DFT-LDA run on cubic CsPbBr3 in Pm-3m finished: mean electron effective mass = 0.18 m_e
r2SCAN+D4 run on C12H18Cd2Cl4N6Se2 in No. 2 (remark: doubtful) finished: mean electron effective mass = 3.07 m_e
DFT (PBEsol) run on InAsS3Se in No. 1 finished: mean electron effective mass = 0.80 m_e
TASK run on strontium cadmium oxide (Sr2CdO3) in No. 139 finished: mean electron effective mass = 0.41 m_e
DFT-LDA run on RbAlPH in P63mc finished: mean electron effective mass = 0.43 m_e
r2SCAN+D3(BJ) run on C2I4O2Pt2 in C2/c, at 4 GPa finished: mean electron effective mass = 0.98 m_e
DFT (PBEsol) run on BaSrS2O8 in No. 164 finished: mean electron effective mass = 0.66 m_e
HSE06 hybrid DFT run on SrAsH in No. 160 finished: mean electron effective mass = 0.37 m_e